Computed values

compound	space group	case	theory	remark	separation of the zirconium–nitrogen neighbours most extended by the load when sheared to 21% strain [angstrom]	separation of the zirconium–nitrogen neighbours most extended by the load when sheared to 22.8% strain [angstrom]	separation of the zirconium–nitrogen neighbours most extended by the load when sheared to 24.5% strain [angstrom]	separation of the zirconium–nitrogen neighbours most extended by the load when sheared to 26.2% strain [angstrom]	separation of the zirconium–nitrogen neighbours most extended by the load when sheared to 28% strain [angstrom]
ZrN	Fm3̄m, cubic	under (111)[1̄1̄2] shear, all other stress components relaxed	DFT-r2SCAN	past the first instability in r2SCAN	2.521	2.549	2.576	2.606	2.638